Calculated properties

When Mg_Ti in rutile titania in P42/mnm (charge -1, spin 1/2, about Cs symmetry, nucleus: Ti with 6 O at 1.85 to 2.10 Å, 2.1 Å from the atom with the most spin) is calculated with r²SCAN on HSE06 geometries (remark: this charge is never the stable one), the nuclear quadrupole coupling constant CQ of ⁴⁷Ti is -11.3 MHz and the ∫(ρ↑ − ρ↓) dV over the atom's Voronoi cell is -0.025 electrons.

When Ti_i in hexagonal gallium(III) nitride (charge +2, spin 1, about C3v symmetry, nucleus: Ti with 6 N at 2.12 to 2.34 Å and 6 Ga at 2.34 to 2.65 Å, part of the defect and with the most spin) is calculated with PBEsol on HSE06 geometries (remark: not checked against measurements), the nuclear quadrupole coupling constant CQ of ⁴⁷Ti is 35.5 MHz.

When Cu on Ti's site in tetragonal SrTiO3 in I4/mcm (charge -2, spin 1/2, about C1 symmetry, nucleus: Ti with 6 O at 1.80 to 2.06 Å, 3.86 Å from the atom with the most spin) is calculated with r²SCAN on HSE06 geometries (remark: not checked against measurements; some of the distortion may be the host's own), the nuclear quadrupole coupling constant CQ of ⁴⁷Ti is -17.0 MHz.

We ran r²SCAN on HSE06 geometries on the H_i–Ti_Si pair in beta-trisilicon tetranitride in P63/m (charge -2, spin 1/2, about Cs symmetry, nucleus: Ti with 1 H at 1.78 Å and 4 N at 1.93 to 2.07 Å, part of the defect and with the most spin) (remark: not checked against measurements) and found that its nuclear quadrupole coupling constant CQ of ⁴⁷Ti is -48.3 MHz.

When Ti on In's site next to a vacancy of In in bixbyite In2O3 in Ia-3 (charge -1, spin 1/2, on the In site with 6 O at a mean 2.18 Å and the In site with 6 O at a mean 2.19 Å, about C1 symmetry, nucleus: Ti with 6 O at 1.82 to 2.22 Å, part of the defect, 5.28 Å from the atom with the most spin) is calculated with PBEsol on HSE06 geometries (remark: not checked against measurements; this charge is never the stable one), the nuclear quadrupole coupling constant CQ of ⁴⁷Ti is -31.3 MHz.

When Ti_Sn in rutile stannic oxide (charge +1, spin 1/2, about C2v symmetry, nucleus: Ti with 6 O at 1.85 to 2.21 Å, part of the defect, 2.21 Å from the atom with the most spin) is calculated with HSE06 (remark: not checked against measurements), the nuclear quadrupole coupling constant CQ of ⁴⁷Ti is -23.4 MHz and the electric field gradient asymmetry parameter is 0.18.

We ran HSE06 on Ti_i in 4H-carborundum (4H polytype, charge +2, spin 1, about C3v symmetry, nucleus: Ti with 6 C at 2.09 to 2.34 Å and 6 Si at 2.22 to 2.53 Å, part of the defect and with the most spin) (remark: not checked against measurements) and found that its nuclear quadrupole coupling constant CQ of ⁴⁷Ti is 36.6 MHz and its electric field gradient asymmetry parameter is 0.00.

We ran r²SCAN on HSE06 geometries on Ti_Hf in monoclinic hafnium zirconate (HfZrO4) in Pc (polar orthorhombic phase, Hf and Zr in alternate (001) planes, charge -2, spin 1, about C1 symmetry, nucleus: Ti with 7 O at 2.15 to 2.41 Å, part of the defect and with the most spin) (remark: not checked against measurements) and found that its nuclear quadrupole coupling constant CQ of ⁴⁷Ti is -23.2 MHz.

When Ti_Hf in monoclinic hafnium dioxide in P21/c (charge +1, spin 1/2, about C1 symmetry, nucleus: Ti with 7 O at 1.88 to 2.24 Å, part of the defect, 2.07 Å from the atom with the most spin) is calculated with r²SCAN on HSE06 geometries (remark: not checked against measurements), the nuclear quadrupole coupling constant CQ of ⁴⁷Ti is 11.6 MHz.

We ran DD-PBE0 on HSE06 geometries on Ti_Zr in monoclinic zirconium oxide in P21/c (charge -2, spin 1, about C1 symmetry, nucleus: Ti with 7 O at 2.15 to 2.35 Å, part of the defect and with the most spin) (remark: not checked against measurements) and found that its nuclear quadrupole coupling constant CQ of ⁴⁷Ti is -20.3 MHz.

We ran PBEsol on HSE06 geometries on Ti on Si's site in Si2N2O in Cmc21 (charge -2, spin 1, about C1 symmetry, nucleus: Ti with 1 O at 1.91 Å and 3 N at 2.05 to 2.08 Å, part of the defect and with the most spin) (remark: not checked against measurements; this charge is never the stable one; the ground state is unsure) and found that its nuclear quadrupole coupling constant CQ of ⁴⁷Ti is -15.9 MHz.

We ran HSE06 on Ti_C in diamond (carbon) (charge -1, spin 1/2, about D2d symmetry, nucleus: Ti with 12 C at 1.85 to 2.58 Å, part of the defect and with the most spin) (remark: not checked against measurements) and found that its nuclear quadrupole coupling constant CQ of ⁴⁷Ti is 26.2 MHz and its electric field gradient asymmetry parameter is 0.00.